DFT results

Q: What does rev-vdW-DF2 give for AlF adsorbed on Al-terminated NiAl(100)?
A: The shortest adsorbate-surface Al-Al bond length is 2.67 Å and the intramolecular Al–F bond length of the adsorbed species is 1.67 Å.

Task: estimate the HSE06 on r2SCAN geometries result for an O atom (bonded to 4 In; 3.83 Å from the defect) at an O vacancy with one H 2.9 Å away (charge -1; as H on metal; the missing O was bonded to 1 In and 3 Zn; the metals nearest to the vacant site are Zn at 1.5 Å, Zn at 1.6 Å, Zn at 1.9 Å, In at 2.7 Å and In at 2.9 Å) in indium zinc oxide (amorphous, 1 In per 2 Zn) (remark: such values missed their lab check; a learned potential made the glass; metals trap two of the electrons, and in HSE06 such forms are almost never as stable as charge +1).
Answer: electric quadrupole coupling constant C_Q of the O-17 nucleus -0.81 MHz

Task: estimate the RPBE//rev-vdW-DF2 result for HCHO* → CH<sub>2</sub>* + O* on acac-precovered Ir(111) (3.1 acac/nm²) (1.61 nm² cell, acac: acetylacetonate) (remark: the layer has a lower arrangement that the search missed; the barrier may be too high, as the path starts above the reactants' lowest state; the search may have missed a lower arrangement of the layer).
Answer: apparent activation barrier, referenced to the gas-phase reactant 2.13 eV

Task: estimate the r2SCAN+rVV10 result for W(CO)<sub>6</sub> on the clean rutile TiO<sub>2</sub>(110) surface (non-dissociative adsorption, θ = 0.87 nm⁻²).
Answer: total Bader charge summed over the adsorbate atoms, net of nuclear charge 0.03 e and change in vacuum level on adsorption -0.71 eV

Task: estimate the harmonic transition-state theory on r2SCAN+rVV10//rev-vdW-DF2 result for the reaction Al(CH3CH(CH2)CH3)2(Cp)* → Al(CH3CH(CH2)CH3)2* + (Cp)* on Al/Cu-terminated θ-CuAl2(101) (remark: the same calculation in rev-vdW-DF2 missed its lab check on barriers; only an estimate, as no saddle converged).
Answer: log10(k<sub>f</sub>/s⁻¹) at 200 °C 9.1, log10(k<sub>f</sub>/s⁻¹) at 300 °C 9.8, log10(k<sub>f</sub>/s⁻¹) at 400 °C 10.2, log₁₀(k_−1/s⁻¹), reverse step, per site with θ = 1 for each reacting adsorbate, T = 300 °C 6.2 and base-10 logarithm of the reactive sticking coefficient at 300 °C 0.0

Task: estimate the RPBE//r2SCAN+rVV10 result for the reaction NH2N(CH3)2(g) → NH2* + N(CH3)2* (dissociative adsorption; NH2 goes to the In atom and N(CH3)2 to the N atom) at two bonded surface atoms (bare In and bare N) on clean InN(10-10) surface (in-plane supercell area 1.61 nm²) (remark: r2SCAN+rVV10 missed its lab check on barriers; a carrier lies partly on the slab's underside; a higher saddle may lie on the way).
Answer: activation energy with respect to the adsorbed reactant 2.40 eV, apparent barrier referenced to separated reactants 1.51 eV and activation energy of the reverse reaction 2.55 eV

Q: What does r²SCAN give for vanadium incorporated on the gallium sublattice in beta-Ga<sub>2</sub>O<sub>3</sub> in C2/m, #12 (4-fold O-coordinated Ga site, mean distance 1.84 Å, total magnetic moment 0 μB for q = +2 and 1 μB for q = +1, metastable configuration for q = +1) (remark: such values missed their lab check)?
A: The Franck–Condon shift d<sub>FC</sub> in charge state +2, from the geometry of charge state +1 is 1.12 eV, the Huang–Rhys factor for lattice relaxation after the charge-state change +1 → +2, evaluated in charge state +2 is 23, the accepting-mode phonon energy ħΩ for charge state +2, along the +2/+1 configuration coordinate is 43 meV, the Franck–Condon shift d<sub>FC</sub> in charge state +1, from the geometry of charge state +2 is 1.18 eV, the Huang–Rhys factor for lattice relaxation after the charge-state change +2 → +1, evaluated in charge state +1 is 24 and the accepting-mode phonon energy ħΩ for charge state +1, along the +2/+1 configuration coordinate is 44 meV.

Task: estimate the r²SCAN result for a Zn atom (bonded to 4 O; 3.51 Å from the defect) at interstitial H (charge -1; as a hydroxyl; nearest metals Zn at 2.5 Å, In at 2.6 Å, Zn at 2.9 Å, In at 2.9 Å and Zn at 3.4 Å) in amorphous In-Ga-Zn oxide (In:Ga:Zn = 1:1:4) (remark: not checked against measurements; a learned potential made the glass; metals trap two of the electrons, and in HSE06 such forms are almost never as stable as charge +1; includes a lasting rearrangement of the glass; without the cell's charged background, about 0.2 eV higher per unit of positive charge; with the core hole its sign may differ).
Answer: initial-state ΔBE(Zn 1s) vs. the Zn mean in the defect-free film 0.05 eV and change in the atom's initial-state Zn 1s binding energy on introducing the defect 0.05 eV

Task: estimate the r2SCAN on HSE06 geometries result for the V<sub>O</sub>–Nb<sub>Hf</sub> pair in monoclinic HfO<sub>2</sub> in P2<sub>1</sub>/c, #14 (charge +2, spin 1/2, on the O site with 3 Hf at a mean 2.08 Å, about C1 symmetry, nucleus: Nb with 6 O at 1.92 to 2.24 Å, part of the defect and with the most spin) (remark: transition-metal guests' couplings missed their lab check; much of the isotropic part may be the PAW potential's error; the PAW potential put a test molecule's isotropic part far off; the orbital term is left out, and may be large; in a test radical the isotropic part was over 25% off the all-electron value).
Answer: A<sub>iso</sub>(⁹³Nb) 137 MHz

Task: estimate the harmonic transition-state theory on rev-vdW-DF2 result for HCN* → CH* + N* on Al-precovered Al/Co-terminated CoAl(110) (14.3 Al/nm²) (slab cell with a surface area of 0.91 nm²) (remark: this method missed its lab check on clean surfaces' barriers).
Answer: log10(k<sub>f</sub>/s⁻¹) at 200 °C 4.3, log10(k<sub>f</sub>/s⁻¹) at 300 °C 5.9, log10(k<sub>f</sub>/s⁻¹) at 400 °C 7.0 and base-10 logarithm of the reactive sticking coefficient at 300 °C 0.0

Task: estimate the r²SCAN result for an In dangling bond (backed by two P and one O) with Si in place of the In near the interface of HfO2 on In-terminated InP(001) (bottom cation-terminated (001) InP/HfO<sub>2</sub> interface #2, site 1.0 Å into InP) (remark: one site in one model; shallow levels aren't counted).
Answer: stable charge from the valence band maximum to the conduction band minimum of InP 2 e

Q: What does optB86b-vdW on r2SCAN geometries give for Bi<sub>Ti</sub> in cubic TiC in Fm-3m, #225 (remark: not checked against measurements)?
A: The solution energy of Bi relative to bulk Bi and bulk Ti is 9.60 eV.